Calculated properties

When LiSbF6 in R-3 is calculated with HSE, the theoretical minimum direct band gap is 7.80 eV. We ran HSE on TlGaO3 in P63/mmc and found that its theoretical minimum direct band gap is 1.94 eV. When CuBiBaF7 in Pc is calculated with r²SCAN, the theoretical minimum direct band gap is 1.54 eV. We ran HSE on Ca2As2O7 in Imma and found that its theoretical minimum direct band gap is 3.39 eV.